First-principles data

Crystal	Space group	Case	observed	Theory	Remark	Formation energy [eV/atom]
cotunnite-type CaF₂	-	-	CaF2 (Fm-3m): formation enthalpy -1215 kJ/mol, or -4.198 eV/atom (298.15 K)	PBE+D3(BJ)	doubtful: it includes the strain energy of another functional's geometry	-4.0
monoclinic ZrW₃GeSi₄	Cm	-	-	MACE-MPA-0 (machine-learned potential)	-	-0.1
alpha-Si3N4	P31c	-	formation enthalpy -850.9 kJ/mol (α)	r²SCAN+rVV10	doubtful: it includes the strain energy of another functional's geometry	-1.4
orthorhombic SnAl₂O₅	Cmcm	-	-	LDA	doubtful: it includes the strain energy of another functional's geometry	-2.7
monoclinic AlIn₄P₄Sb	Cm	-	-	PBE	-	-0.2
ordered In₀.₇₅Ga₀.₂₅Se	-	nanosheet	-	PET-OMat-S+D3(BJ) (machine-learned potential)	-	-0.4
CuPt-ordered InGaSb2	R3m	-	-	PBEsol	-	-0.1
wurtzite AlN	P63mc	-	formation enthalpy -80 kcal/mol (291 K)	r²SCAN+D3(BJ)	doubtful: it includes the strain energy of another functional's geometry	-1.7
orthorhombic MoHfSi	Pnma	-	-	PBE	doubtful: it includes the strain energy of another functional's geometry	-0.7
orthorhombic AlGaAsP	Pmc2₁	-	-	r²SCAN+D3(BJ)	doubtful: it includes the strain energy of another functional's geometry	-0.6
tetragonal NbTaSe₈I	I422	-	-	PBEsol	-	-0.6
trigonal VNb₂Ta₃N₆	P3	-	-	LDA	-	-1.8
hexagonal AlY₂ScO₆	P6̄m2	-	-	r2SCAN	-	-3.7
cubic Mn₂CoFe	F4̄3m	-	-	MACE-MPA-0 (machine-learned potential)	-	0.0
rhombohedral In₃AlGa₄O₁₂	R3	-	-	MACE-MPA-0 (machine-learned potential)	-	-2.0
IrPd3	Pm-3m	-	-	PBE	-	0.1
monoclinic Mo₂WS₃Se₃	Cm	nanosheet, 1 layer thick	-	rev-vdW-DF2	doubtful: it includes the strain energy of another functional's geometry	-0.7
MgHf2N3I	P4/mmm	-	-	PBEsol	doubtful: it includes the strain energy of another functional's geometry	-1.4
monoclinic Ga₅InTe₆	Cm	-	-	rev-vdW-DF2	doubtful: it includes the strain energy of another functional's geometry	-0.3
rhombohedral BiSnSbTe₄	R3m	-	-	MS2	doubtful: it includes the strain energy of another functional's geometry	-0.2
monoclinic Mg₂GeSiN₄	Pc	-	-	LDA	doubtful: it includes the strain energy of another functional's geometry	-1.2
rhombohedral ordered In₀.₅Ga₀.₅Se	R3m	-	-	r²SCAN+D3(BJ)	doubtful: it includes the strain energy of another functional's geometry	-0.6
orthorhombic Nb₂GeS	Imm2	-	-	PET-OMat-S (machine-learned potential)	-	-0.6
zircon-type BTaO₄	-	-	-	MACE-MPA-0+D3(BJ) (machine-learned potential)	-	-2.9